Calculations on a Ga atom (bonded to 5 O; 3.80 Å from the defect) at an O vacancy holding one H (charge +1; as H on metal; the missing O was bonded to 2 In and 1 Ga; nearest metals Ga at 1.8 Å, In at 2.2 Å, In at 3.0 Å, Ga at 3.7 Å and Ga at 3.7 Å) in amorphous InGaZnO4 with LAK on r2SCAN geometries (remark: such values missed their lab check; a learned potential made the glass) yield a C_Q(⁷¹Ga) of 13.9 MHz.